{"compound": "Ge5S2Se2Te", "space_group": "Cm", "system": "(010) surface, 3.9 Å film", "method": "HISS+SOC", "remark": "doubtful: it includes the strain energy of another functional's geometry", "specific surface energy [J/m²]": 0.1}
{"compound": "AgCuCdSiTe4", "space_group": "I-4", "method": "PBEsol", "G_H [GPa]": 18.84, "isotropic Young's modulus in the Voigt–Reuss–Hill (VRH) scheme [GPa]": 50.46, "C11 [GPa]": 69.58, "C12 [GPa]": 44.66}
{"compound": "Al2AsBi", "space_group": "I-42d", "system": "(110) surface, 8.5 Å film", "method": "HSE12+SOC", "calculated VBM–CBM gap [eV]": 1.3}
{"compound": "VW4Si10", "space_group": "Fmmm", "system": "(001)-oriented surface, 11.3 Å thin film", "method": "PBEsol", "average DOS within approximately ±0.2 eV of the Fermi level [states/eV per atom]": 0.513}
{"compound": "Pb4Cd2Se5Te", "space_group": "P-3m1", "method": "PET-OMAD-S (machine-learned potential)", "V/N [Å^3/atom]": 27}
{"compound": "RuSn2", "space_group": "I4/mcm", "system": "Ti substituting for Sn, 1 in 16", "method": "PBEsol", "substitution energy E_sub [eV]": -0.3}
{"compound": "FeSeS", "space_group": "P21/c", "system": "(010) surface, 11.0 Å film", "method": "HISS", "remark": "doubtful: the k-points may have missed a band edge, or a crossing of bands", "ionization potential (IP) [eV]": 6.1}
{"compound": "CdAt2", "space_group": "R-3m", "system": "sheet, 2 layers", "method": "TASK", "CBM effective mass [m_e]": 0.44}
{"compound": "BiTeO4", "space_group": "P1", "system": "Sb substituting for Te (3-fold site), 1 in 8", "method": "r2SCAN+D4", "substitution energy E_sub [eV]": 0.2}
{"compound": "Ni4Cu3Al", "space_group": "Pmm2", "system": "neutral Ni_Al center, 32-atom supercell, referenced to the pure elements", "method": "MACE-MPA-0 (machine-learned potential)", "formation energy [eV]": 0.8}
{"compound": "Ta5VCN5", "space_group": "P3m1", "system": "W_V center, 1/4 substitution", "method": "r2SCAN", "substitution energy E_sub [eV]": 1.2}
{"compound": "Ca2Co3O8", "space_group": "C2/m", "system": "Ru substituting for Co (site 1 of 2), 1 in 6", "method": "r2SCAN", "cell parameter a [angstrom]": 10.93, "cell parameter along the b axis [angstrom]": 5.762, "cell parameter along the c axis [angstrom]": 4.962, "avg. dopant–NN distance (6 neighbors) [angstrom]": 1.946, "change in cell volume per atom [%]": 2.662}
{"compound": "La2Ag4InGa3", "space_group": "P-4m2", "system": "Si_In center, 1/4 substitution", "method": "HISS", "average DOS within approximately ±0.4 eV of the Fermi level [states/eV per atom]": 0.452}
{"compound": "V2Rh3", "space_group": "Immm", "system": "(110)-oriented surface, 6.5 Å thin film", "method": "HSE06", "remark": "doubtful: it includes the strain energy of another functional's geometry", "specific surface energy [J/m²]": 2.2}
{"compound": "Pt4CuSe8", "space_group": "R-3m", "system": "neutral Pt_i center, 26-atom supercell", "method": "BEEF-vdW", "average DOS within approximately ±0.4 eV of the Fermi level [states/eV per atom]": 0.269}
{"compound": "YScCu2O2Te2", "space_group": "P4mm", "method": "PBEsol", "remark": "doubtful", "hole effective mass (harmonic mean over directions) [m_e]": 0.425}
{"compound": "BaSrFe4Se8", "space_group": "P4/m", "method": "PBEsol", "remark": "not the ground state; doubtful: the cell and its end members may not have kept one structure", "mixing enthalpy with respect to I4/m BaFe2Se4 and I4/m SrFe2Se4 [meV/atom]": 0.779}
{"compound": "YMn2Ge2", "space_group": "I4/mmm", "method": "PBEsol", "average DOS within approximately ±0.2 eV of the Fermi level [states/eV per atom]": 0.572, "spin polarisation in the vicinity of the Fermi level [%]": -24.91, "largest local spin magnetic moment μ_spin [μ_B]": 2.005, "expt.": "ordered moment = 2.95 μB (for Mn)"}
{"compound": "Zr2Co2Al", "space_group": "Immm", "system": "(010)-oriented surface, 15.6 Å thin film", "method": "HISS", "remark": "doubtful: it includes the strain energy of another functional's geometry", "specific surface energy [J/m²]": 2.2}
{"compound": "Sr3CaAl8", "space_group": "P3m1", "system": "neutral Vac_Sr center (next to 12 Al and 4 Sr), 36-atom supercell, referenced to the pure elements", "method": "r2SCAN", "formation energy [eV]": 1.8}
{"compound": "SrCuGaN", "space_group": "P4/nmm", "system": "neutral Vac_Sr center, 32-atom supercell", "method": "PBEsol", "average DOS within approximately ±0.4 eV of the Fermi level [states/eV per atom]": 0.243}
{"compound": "Cs2TlSb", "space_group": "Imm2", "system": "(100)-oriented surface, 13.8 Å thin film", "method": "r2SCAN", "avg. NN distance r_NN [angstrom]": 3.357, "film thickness (nucleus to nucleus) [angstrom]": 15.16, "minimum interatomic distance [angstrom]": 2.803}
{"compound": "Y2RuNiGa4", "space_group": "Amm2", "system": "neutral Ru_Ni center, 32-atom supercell", "method": "r2SCAN", "average DOS within approximately ±0.4 eV of the Fermi level [states/eV per atom]": 0.607}
{"compound": "SrInAlS4", "space_group": "P4/nbm", "method": "HISS", "V/N [Å^3/atom]": 25}
{"compound": "Ti3PtC2", "space_group": "P6_3/mmc", "system": "N_C center, 1/16 substitution", "method": "r2SCAN", "substitution energy E_sub [eV]": -2.0}
{"compound": "CuO", "space_group": "P42/mmc", "system": "Pb substituting for Cu, 5% Pb", "method": "r2SCAN+SOC", "average DOS within approximately ±0.4 eV of the Fermi level [states/eV per atom]": 0.519}
{"compound": "MgLa2RhO6", "space_group": "P21/c", "system": "(010) surface, 8.4 Å film", "method": "PBEsol", "work function Φ [eV]": 5.0}
{"compound": "Sc2Al3Ge2", "space_group": "C2/m", "system": "(100)-oriented surface, 4.8 Å thin film", "method": "r2SCAN", "average DOS within approximately ±0.2 eV of the Fermi level [states/eV per atom]": 0.547}
{"compound": "NbAl2W12", "space_group": "I4/m", "method": "r2SCAN", "calculated VBM–CBM gap [eV]": 0.0}
{"compound": "2H-Ag", "system": "(10-11)-oriented surface, 10.9 Å thin film", "method": "BEEF-vdW", "remark": "doubtful: it includes the strain energy of another functional's geometry", "specific surface energy [J/m²]": 0.8, "expt.": "Ag (Fm-3m): mean surface energy = 1.14 J/m² (crystal-vapour)"}
{"compound": "AgSn4", "space_group": "Ccce", "method": "r2SCAN", "average DOS within approximately ±0.4 eV of the Fermi level [states/eV per atom]": 0.440, "G_H [GPa]": 11.26, "isotropic Young's modulus in the Voigt–Reuss–Hill (VRH) scheme [GPa]": 31.66, "Hill-averaged Poisson ratio": 0.405, "longitudinal wave velocity of the polycrystalline aggregate [km s⁻¹]": 3.066, "polycrystalline transverse sound velocity [km s⁻¹]": 1.224}
{"compound": "Sc3NiZn2", "space_group": "Cmmm", "system": "(010)-oriented surface, 13.7 Å thin film", "method": "LDA", "calculated VBM–CBM gap [eV]": 0.0}